DFT results

When CuY3N2S2 in P-4m2 is calculated with DFT-HSE06, the calculated minimum direct band gap is 1.946 eV.
We ran DFT-PBEsol on BaBiBO4 in C2/m and found that its lowest zone-centre optic mode frequency (negative when imaginary) is 45.93 cm-1, its mean electronic dielectric constant ε_∞ is 4.298 and its long-wavelength index of refraction (isotropic average) is 2.073.
We ran DFT-r2SCAN on SnHf2SiO8 in Cmmm and found that its calculated minimum direct band gap is 2.580 eV.
When Ga2BiSbSe8 in Cmmm is calculated with DFT-PBEsol, the density of states within about 0.4 eV of the Fermi energy is 0.739 states/eV per atom.
We ran PET-OMat-S (machine-learned potential) on Ca2Pd2CoNiP4 in C222 and found that its volume is 15.7 Å3/atom.
We ran DFT-PBEsol on LiYAuGa in F-43m and found that its formation energy per atom is -0.59 eV/atom.
When Hf2CAs in P63/mmc is calculated with BEEF-vdW, the formation energy per atom is -0.97 eV/atom.
When MnFePtAl in F-43m is calculated with r²SCAN+rVV10 (remark: doubtful: the run may have ended in a false, metastable or unconverged electronic or spin state), the density of states within about 0.2 eV of the Fermi energy is 1.288 states/eV per atom, the average Fermi velocity is 2.163 10⁵ m/s, the spin polarisation in the vicinity of the Fermi level is -68.68 % and the maximum site-projected spin moment is 3.501 μ_B.